[r2SCAN] RaLaAlO4 (P212121): theoretical least direct gap = 4.96 eV